Task: estimate the r2SCAN result for an O atom (bonded to 2 In and 2 Zn; 3.10 Å from the defect) at an O vacancy holding one H (charge +1; as H on metal; the missing O was bonded to 1 In, 1 Ga and 1 Zn; nearest metals In at 2.1 Å, Zn at 2.4 Å, Ga at 3.3 Å, In at 3.5 Å and Zn at 3.7 Å) in amorphous InGaZnO4 of low density (5.24 g/cm³) (remark: such values missed their lab check; a learned potential made the glass; includes a lasting rearrangement of the glass).
Answer: ¹⁷O C_Q -2.33 MHz and asymmetry η_Q of the quadrupole coupling tensor 0.56